Calculated properties

LiAgHgSiSe3Te [P1] / N12 / mean electron effective mass 0.13 electron masses
monoclinic Ga₂CuAgTe₃S [Cm, #8] / hybrid DFT (HSE06) / mean electron effective mass 0.10 electron masses